Within r2SCAN+SOC, a (110) slab of full-Heusler Ru2TiGe (10.6 Å film) is found to have a surface energy γ of 2.42 J m-2.
Within r2SCAN, the point defect Vac_O (q = 0) (site 3 of 3) in Ta2Ba3O7 (space group I4/mmm, no. 139) (24-atom cell) is found to have a density of states N(E) averaged over approximately EF ± 0.4 eV of 0.347 states/eV per atom.
Within HSE06, the point defect Vac_Ga (q = 0) (site 1 of 3) in Ga3Sr3N5 (space group P-1, no. 2) (44-atom cell, from the pure elements) is found to have an E_f of 5.70 eV.
InGa4As5 (space group I-4m2) was studied in r2SCAN+rVV10, where its formation energy from the elements equals -0.41 eV per atom.